Calculated properties

When the (110) surface plane of Heusler GdPd₂In (d_slab = 9.5 Å) is calculated with PET-OMat-S (machine-learned potential), the surface energy is 0.76 J/m^2.

We ran r2SCAN meta-GGA on the (110) surface plane of Zr₃Mn₂Au (space group P4/mmm) (d_slab = 4.5 Å) and found that its surface energy is 1.76 J/m^2.

When the (101) surface plane of Zr₄AuGe (space group P4/mcc) (d_slab = 8.4 Å) is calculated with HSEsol (remark: doubtful: it includes the strain energy of another functional's geometry), the surface energy is 1.87 J/m^2.

We ran r2SCAN meta-GGA on the (010) surface plane of TaNiP (space group Pnma) (d_slab = 7.1 Å) and found that its surface energy is 2.30 J/m^2.